{"compound": "PaCl4(110)", "space_group": "I41/amd", "system": "film thickness 11.7 Å", "method": "DFT (PBEsol)", "mean NN distance [angstrom]": 2.619, "extent of the slab's atomic coordinates along the surface normal [angstrom]": 11.88, "shortest interatomic distance [angstrom]": 2.490}
{"compound": "ordered Sn0.25Si0.75O2", "space_group": "P3m1", "method": "MS2", "average volume per atom [Å³ per atom]": 19.3}
{"compound": "Mg5ZnO6", "space_group": "P-3m1", "system": "neutral O vacancy (site 1 of 3), 48-atom cell, from the pure elements", "method": "r2SCAN meta-GGA", "formation energy E_f [eV]": 7.38}
{"compound": "ZrPdSi", "space_group": "Pnma", "system": "yttrium-on-zirconium substitution, substitution level 1/8", "method": "DFT (PBEsol)", "ΔE_sub [eV]": 0.38}
{"compound": "Al4TiGeO10", "space_group": "Amm2", "system": "silicon-on-aluminum substitution (site 2 of 2), 8.33% Si-doped", "method": "DD-RSH-CAM", "remark": "doubtful", "calculated widest DOS gap near the Fermi level EF [eV]": 3.751}
{"compound": "IrZnIn2", "space_group": "P63/mmc", "method": "DFT (PBEsol)", "remark": "without LO-TO splitting", "ω_max(Γ) [cm^-1]": 204}
{"compound": "Sr3Au2", "space_group": "R-3", "system": "indium-on-gold substitution, substitution level 1/12", "method": "r2SCAN+SOC", "remark": "doubtful: it includes the strain energy of another functional's geometry", "ΔE_sub [eV]": 0.94}
{"compound": "YScIr(001)", "space_group": "Pnma", "system": "film thickness 17.1 Å", "method": "HSE06 hybrid DFT", "calculated E_gap [eV]": 0.00}
{"compound": "eta-AuSn4(100)", "space_group": "Ccce", "system": "film thickness 13.1 Å", "method": "DFT (PBEsol)", "remark": "doubtful: the k-mesh, or the interpolation on it, may be too coarse", "DOS near EF (about ±0.2 eV) [states/eV per atom]": 0.525}
{"compound": "CaYS2(11-20)", "space_group": "P63/mmc", "system": "film thickness 5.8 Å", "method": "DFT-LDA", "work function Φ [eV]": 2.90}
{"compound": "VRh", "space_group": "P4/mmm", "system": "(110) surface, 21.0 Å film", "method": "r2SCAN meta-GGA", "work function Φ [eV]": 4.60}
{"compound": "LuPtSn", "space_group": "P-62m", "method": "HSE06 hybrid DFT", "remark": "doubtful: it includes the strain energy of another functional's geometry", "ΔHf [eV atom⁻¹]": -1.22}
{"compound": "Ni5PdGe3", "space_group": "Amm2", "method": "SOGGA", "average volume per atom [Å³ per atom]": 12.0}
{"compound": "Ti2RuRh(110)", "space_group": "Fm-3m", "system": "film thickness 6.5 Å", "method": "r2SCAN meta-GGA", "surface formation energy [J/m2]": 2.18}
{"compound": "ZnBi2O4", "space_group": "C2/m", "system": "(010) surface, 8.5 Å film", "method": "HSE06 hybrid DFT", "surface formation energy [J/m2]": 0.55}
{"compound": "Zr8Ge2C3N3", "space_group": "P-3m1", "system": "neutral germanium vacancy, 48-atom simulation cell, with respect to the elemental phases", "method": "HSE06 hybrid DFT", "remark": "doubtful: it includes the strain energy of another functional's geometry", "formation energy E_f [eV]": 2.35}
{"compound": "CaScCuS3", "space_group": "Cmcm", "system": "chlorine-on-sulfur substitution (5-fold site), substitution level 1/18", "method": "HSE06 hybrid DFT", "calculated widest DOS gap near the Fermi level EF [eV]": 1.780, "calculated ε(lowest unoccupied) − ε(highest occupied) [eV]": 0.000}
{"compound": "Y4ZnAl3(110)", "space_group": "P4/mmm", "system": "film thickness 7.5 Å", "method": "DFT-LDA", "work function Φ [eV]": 3.29}
{"compound": "Pb6S5Te", "space_group": "C2/m", "method": "HSE06 hybrid DFT", "shortest interatomic distance [angstrom]": 2.885}
{"compound": "Heusler MnCo2Ge", "system": "molybdenum-on-manganese substitution, substitution level 1/8", "method": "r2SCAN meta-GGA", "DOS near EF (about ±0.4 eV) [states/eV per atom]": 0.320, "spin polarization near the Fermi level [%]": 81.11, "total spin moment ms of the cell [Bohr magnetons]": 39, "highest spin magnetic moment among all atomic sites [Bohr magnetons]": 3.349}
{"compound": "ordered CsSrP0.5As0.5", "space_group": "P4mm", "system": "silicon-on-arsenic substitution, 25% Si-doped", "method": "DFT (PBEsol)", "total spin moment ms of the cell [Bohr magnetons]": 1}
{"compound": "Al7P4Sb3", "space_group": "R3", "system": "sulfur-on-antimony substitution, substitution level 1/12", "method": "DFT-LDA", "calculated widest DOS gap near the Fermi level EF [eV]": 1.158, "calculated ε(lowest unoccupied) − ε(highest occupied) [eV]": 0.000}
{"compound": "monoclinic AlNbO4(001)", "space_group": "C2/m", "system": "film thickness 12.3 Å", "method": "HSE06@PBE", "calculated lowest direct bandgap [eV]": 5.434}
{"compound": "cubic perovskite KNbO3", "method": "DFT-LDA", "longitudinal sound velocity vl (polycrystalline) [km/s]": 8.909, "transverse wave speed cT in a polycrystalline solid [km/s]": 5.186, "Debye temperature from elastic constants [K]": 739.6}